At the PBEsol on HSE06 geometries level, substitutional Os on the Zn site in zinc(II) oxide (charge +3, spin 1/2, about Cs symmetry, nucleus: Zn with 3 O at 1.89 to 1.97 Å, 3.11 Å from the atom with the most spin) shows a quadrupole coupling constant of ⁶⁷Zn of 51.5 MHz and a spin density integrated over the atom's Voronoi cell of 0.015 electrons.